Computed values

Task: estimate the r2SCAN+rVV10//rev-vdW-DF2 result for N2H4/Ru(0001) with 1.9 EtCp nm⁻² preadsorbed (1.59 nm² cell) (remark: the same calculation in rev-vdW-DF2 missed its lab check on clean surfaces; the clean surface's cell may differ in width).
Answer: E_ads − E_ads(clean surface), positive if weaker 0.64 eV